DFT results

According to r²SCAN, AlZr3Ti5WO20 (space group P1) has a net magnetic moment μ of 0.00 μB per atom. At the HSE level, Ge-III shows a calculated E_gap of 0.94 eV. At the r2SCAN+rVV10 level, K2BaAu4 (space group R-3m) shows an atomic volume of 34.8 Å³/atom. At the HSEsol level, Mg3Cd4Zn8SnSe16 (space group P-4m2, No. 115) shows a formation energy per atom of -0.85 eV per atom. At the GGA-PBEsol level, sinoite (Si2ON2) shows a calculated density of 2.78 g/cm^3 and an energy above the convex hull of competing phases of -22 meV per atom. In experiments on it, the density is 2.81 g/cm³ (orthorhombic, theoretical density). At the HSE level, KScTe2 (space group R-3m, No. 166) shows a calculated smallest direct gap of 2.24 eV and a calculated band gap in the presence of spin-orbit coupling of 1.23 eV. At the r²SCAN level, Nb5C4 (space group I4/m, No. 87) shows a formation energy per atom of -0.67 eV per atom. At the r2SCAN+U level, the (112) surface of La2NiHfO6 (space group P21/c) shows an ionization potential of 5.64 eV. At the r2SCAN+rVV10 level, the (101) facet of Ba7Bi3 (space group I4/mmm, No. 139) shows a surface energy of 0.43 J/m². At the r2SCAN+rVV10 level, the (113) facet of CaAu3Ga4 (space group P4/mmm, No. 123) shows a surface energy of 1.05 J/m². According to r²SCAN, TiNbC2 (space group I41/amd, No. 141) has a formation energy per atom of -0.85 eV per atom. According to r²SCAN, KNaLa2Ag(BO3)3 (space group Ima2, No. 46) has a formation energy per atom of -2.69 eV per atom. According to r2SCAN+rVV10, the (13-41) facet of In9Sn7OTe15 (space group R3m, No. 160) has a surface energy of 0.40 J/m². According to r²SCAN, the (001) facet of NbNi4IrCuTe2 (space group I-4m2, No. 119) (non-spin-polarized) has a surface energy of 0.29 J/m². At the r2SCAN+rVV10 level, MgTeO3 (space group P6322, No. 182) shows a calculated E_gap of 3.53 eV. According to r²SCAN, LaNi2Ir3 (space group P6/mmm, No. 191) has an electrical resistivity due to phonon scattering at room temperature in the direction of highest conductivity, calculated with r²SCAN of 23.63 μΩ-cm, a ratio of the largest to the smallest principal resistivity calculated with r2SCAN of 1.11, a phonon-limited resistivity at 77 K from the Ziman formula (r2SCAN) of 4.44 μΩ-cm, a phonon-limited temperature coefficient of resistivity α (r2SCAN, 300 K) of 0.353 % per K, a r2SCAN Drude scattering time τ at room temperature of 8.8 fs and a ħω_p (r²SCAN) of 4.78 eV. According to r²SCAN, Cu3MgGaSnO6 (space group C2, No. 5) has a formation energy per atom of -1.59 eV per atom. At the r2SCAN+rVV10 level, Cd6Te5S (space group Cm, No. 8) shows a calculated E_gap of 1.01 eV. At the r²SCAN level, Rh2GeAs (space group Pmn21) shows a calculated density of 9.57 g/cm^3, an energy above the convex hull of competing phases of -20 meV per atom, an E_coh per atom of 5.00 eV per atom and a DOS at EF of 0.16 per eV per atom. According to r²SCAN, Au5Ir3Te6 (space group Cmcm, No. 63) has a calculated E_gap of 0.00 eV. According to r²SCAN, Cu6PtO8 (space group Immm, No. 71) has a formation energy per atom of -0.65 eV per atom. According to r²SCAN, the (100) facet of Ag2HgGeS4 (space group Pc, No. 7) has a surface energy of 0.33 J/m². At the a calculation of effective masses (r2SCAN on HSE06's structure, without spin-orbit coupling) level, BN (space group R3m, No. 160) shows a splitting between the top two valence bands at the VBM of 0.00 eV. At the DD-RSH-CAM with spin-orbit coupling level, LiSrAs (space group Pnma, No. 62) shows a calculated E_gap of 1.77 eV. According to r²SCAN, Sc8Ti7N14 (space group P-1, No. 2) has an atomic volume of 10.8 Å³/atom. At the r2SCAN+rVV10 level, RbBa2AgHg2Se2S2F2 (space group Cm, No. 8) shows a formation energy per atom of -1.76 eV per atom. At the r2SCAN+rVV10 level, ZnSnP2 (space group P3m1, No. 156) shows an atomic volume of 20.5 Å³/atom. At the r²SCAN level, TaIr4Si (space group P21/m, No. 11) shows a net magnetic moment μ of 0.00 μB per atom. At the r²SCAN level, Mg7O6F2 (space group P-3m1, No. 164) shows a shear modulus G of 44 GPa and a tensile modulus of 110 GPa. At the r2SCAN+rVV10 level, Mg2HgTe3 (space group Cc) shows a formation energy per atom of -0.73 eV per atom. At the r2SCAN+rVV10 level, Cd2TeSe (space group P3m1, No. 156) shows a net magnetic moment μ of 0.00 μB per atom. At the r2SCAN+rVV10 level, RbTb2AsTe2 (space group P-3m1, No. 164) shows a shear modulus G of 28 GPa and a tensile modulus of 70 GPa.